Compound, Space group, System, Functional, Remark, Valence band maximum below the vacuum level [eV]
Cl3In, -, 2D sheet, DFT-HSE06, -, 9.2
ZrOTe, P4/nmm, "sheet, 1 layer", r2SCAN+rVV10, -, 5.5
AgHg2InS4, Cm, "(010) surface, 8.2 Å film", DFT-r2SCAN, -, 5.8
BrPoSc, #59, "2D sheet, 2L", HSE06+D3, -, 5.0
Mo4SSe7, #160, "2D sheet, 2L", LDA+SOC, doubtful, 5.3
Ba4N2HBr, R-3m, "(11-20) surface, 6.0 Å film", TM, -, 2.3
InS3Sc, #11, "2D sheet, layer count 1", HSE06+D3, -, 7.1
Br2FY, -, "V_F⁰ defect in a sheet, cell size N_atoms = 36", DFT-PBEsol, -, 4.0